Computed values

BaCaGe$_2$Hg$_2$ (P$\bar{6}$m2), periodic 2/2 multilayer / PBEsol / calculated band gap E$_g$ 0.00 eV
S$_2$Sn (I$\bar{4}$2d) / GW (G₀W₀@HSE06) / calculated band gap E$_g$ 3.75 eV; vs experiment: S2Sn (P-3m1): band gap 2.1 eV (n-type)